According to PBEsol on HSE06 geometries, a native oxygen interstitial paired with titanium substituting for hafnium in monoclinic hafnia (P2$_1$/c, monoclinic) (charge -1, spin 1/2, about C1 symmetry, nucleus: Ti with 7 O at 1.86 to 2.52 Å, part of the defect, 3.61 Å from the atom with the most spin) (remark: not checked against measurements; this charge is never the stable one; the sign means little, as η is near 1) has a ⁴⁷Ti quadrupolar coupling constant of -25.0 MHz.
According to r2SCAN+rVV10, TDMAS on bare Pd(111) (coverage 0.95 per nm², reacted: split into SiC6H18N3 (on Pd) and H (on Pd), 1 Si-H bond opened) (remark: this method missed its lab check; other products may be lower) has a ΔE$_{ads}$, reactive, from the gas phase (exothermic < 0) of -3.27 eV.